Task: estimate the DFT (r2SCAN) result for TiNbCP in P-6m2.
Answer: optical reflectivity R at 450 nm 48 %, optical reflectivity R at 550 nm 52 %, optical reflectivity R at 633 nm 53 % and optical reflectivity R at 650 nm 54 %

Q: What does DFT (r2SCAN) give for the Sr-In-Al compound Sr2InAl7 in #115?
A: The optical reflectivity R at 450 nm is 66 %, the optical reflectivity R at 550 nm is 60 %, the optical reflectivity R at 633 nm is 60 % and the optical reflectivity R at 650 nm is 60 %.